{"formula": "Na3CrO4", "sg": "I-42m, no. 121", "xc": "r2SCAN meta-GGA", "formation energy from the elements [eV/atom]": -1.97}
{"formula": "ilmenite-type silver antimonate", "xc": "r2SCAN+U", "formation energy from the elements [eV/atom]": -1.22}